GGA-PBE run on Sc₂Se₂Te, two-dimensional crystal, under an in-plane biaxial strain of -1.5% finished: harmonic average of the effective mass of holes over crystal directions = 0.258 mₑ, elastic strain energy = 3.984 meV atom⁻¹, avg. in-plane σ_2D (tension > 0) = -1.554 N/m
r²SCAN run on monoclinic MgCdZn₂O₄ (magnesium cadmium zinc oxide) (space group Pm, no. 6), under +3% shear between [100] and [010] finished: harmonic average of the effective mass of holes over crystal directions = 0.720 mₑ, elastic strain energy = 1.078 meV atom⁻¹, shearing stress = 0.915 GPa